Simulation summary

Calculations on K3Cu3P2 (R-3m) (at 4 GPa) with PET-OMat-S+D3(BJ) (machine-learned potential) (remark: without LO-TO splitting) yield a top optical phonon of 407 cm-1.
With EAM (force field), we obtain for B11 TiAg (P4/nmm) (remark: without LO-TO splitting) a top optical phonon of 258 cm-1.
With r2SCAN, we obtain for Sc6Bi3TeSe2 (C2/m, monoclinic) (remark: without LO-TO splitting) a top optical phonon of 222 cm-1.
With r2SCAN, we obtain for TiCoGe (P-62m) (+2.4% biaxial strain in the (0001) plane) (remark: doubtful; without LO-TO splitting) a top optical phonon of 310 cm-1.